| crystal | symmetry | case | functional | remark | result |
|---|---|---|---|---|---|
| orthorhombic Hf0.5Zr0.5O2 sandwiched between two TiN(111) electrodes with 5.6 extra O/nm² | - | Hf atom (bonded to 6 O at 2.00 to 2.28 Å; 2.1 Å from the defect's centre; 2.8 Å into the orthorhombic Hf0.5Zr0.5O2 from the electrode's outer plane that the polarization points towards) at an O vacancy (3.9 Å into the orthorhombic Hf0.5Zr0.5O2 from the electrode's outer plane that the polarization points towards) in a stack | LAK ΔSCF on r2SCAN geometries | atoms' shifts narrowly missed their lab check; one small model of the interface; the oxide has a head-to-head domain wall; without the defect, a final state screened by an electron from the metal, up to 1 eV under the poorly screened one; a final state screened by an electron from the metal, up to 1 eV under the poorly screened one; the frozen core made Hf's shifts 21% too large in test molecules | change in the same atom's Hf 4f binding energy on introducing the defect -0.61 eV |
| HfO2-covered Si(001) | - | Hf atom (bonded to 5 O at 1.95 to 2.19 Å; 3.7 Å from the defect's centre; 2.4 Å into the amorphous HfO2 from the interface) at a Si dangling bond (backed by three Si) (charge 0; spin moment 1 μB; 0.7 Å into the Si from the interface) in a stack | HSE06 ΔSCF | atoms' shifts narrowly missed their lab check; one small model of the interface; the mean of any spin-split line; includes a move of the unpaired electrons, which photoemission may not show; the frozen core made Hf's shifts 21% too large in test molecules | change in the same atom's Hf 4f binding energy on introducing the defect -0.14 eV |
| metal-insulator-metal stack (amorphous HfO2, TaN(001) electrodes, O excess of 4.8 atoms/nm²) | - | Hf atom (bonded to 5 O at 2.03 to 2.29 Å and 1 N at 2.14 Å; bonded to the added N; 3.0 Å into the amorphous HfO2 from the electrode's outer plane) at N on O's site (2.1 Å into the amorphous HfO2 from the electrode's outer plane) in a stack | PBEsol ΔSCF on r2SCAN geometries | atoms' shifts narrowly missed their lab check; one small model of the interface; the stack has a lower, rebuilt form; includes a wider rearrangement of the stack; the frozen core made Hf's shifts 21% too large in test molecules | change in the same atom's Hf 4f binding energy on introducing the defect -0.37 eV; initial-state contribution to the Hf 4f core-level shift relative to the same atom without the defect -0.28 eV; ΔEB^final(Hf 4f), screening term only, vs. the same atom without the defect -0.09 eV |
| m-HfO2 | - | V_O-Y_Hf associate, charge -1, on the O site with 3 Hf at 2.04 to 2.14 Å, atom: Hf with 6 O at 2.05 to 2.36 Å, 2.0 Å from the defect | r2SCAN ΔSCF | such values missed their lab check, which had only other elements; the frozen core may make Hf's shifts 10 to 20% too large | Hf 4f core-level binding energy shift from the defect-free crystal -0.78 eV; initial-state contribution to the Hf 4f core-level shift relative to the perfect crystal -0.34 eV; final-state contribution to the Hf 4f core-level shift relative to the perfect crystal -0.44 eV |
| β-Si3N4 | - | P_Si-Hf_Si associate, charge +1, atom: Hf with 5 N at 1.98 to 2.78 Å, part of the defect | PBEsol ΔSCF on r2SCAN geometries | such values missed their lab check, which had only other elements; the frozen core may make Hf's shifts 10 to 20% too large | ΔEB(Hf 4f) relative to Hf_Si (q = 0) 0.64 eV |
| HfSiO4 | I4_1/amd, tetragonal | V_O-V_O associate, charge -2, atom: Hf with 5 O at 2.12 to 2.51 Å and 2 Si at 2.65 to 2.75 Å, 1.6 Å from the defect | HSE06 ΔSCF on r2SCAN geometries | such values missed their lab check, which had only other elements; the frozen core may make Hf's shifts 10 to 20% too large | Hf 4f core-level binding energy shift from the defect-free crystal -3.04 eV |
| hexagonal La2O3 | - | Y_La-Hf_La associate, charge +1, on the O site with 4 La at 2.37 to 2.45 Å, atom: Hf with 6 O at 2.10 to 2.17 Å, part of the defect | r2SCAN ΔSCF | such values missed their lab check, which had only other elements; the frozen core may make Hf's shifts 10 to 20% too large | ΔEB(Hf 4f) relative to Hf_La (q = +1) -0.03 eV; Hf 4f BE shift due to initial-state effects, relative to the Hf-on-La defect at q = +1 -0.04 eV; final-state screening term in ΔEB(Hf 4f) relative to Hf_La(q = +1) 0.01 eV |
| HfO2-on-SiO2 dielectric stack on the (001) surface of silicon | - | Hf atom (bonded to 6 O at 1.95 to 2.49 Å; 0.8 Å into the amorphous SiO2 from the SiO2/HfO2 interface nearest the channel's lower face) in a stack | HSE06 ΔSCF | atoms' shifts narrowly missed their lab check; one small model of the interface; a final state kept from drawing electrons into an empty level; the frozen core made Hf's shifts 21% too large in test molecules; includes this model's interface dipole | ΔEB(Hf 4f) referenced to the average line position inside the a-HfO2 layer 0.47 eV |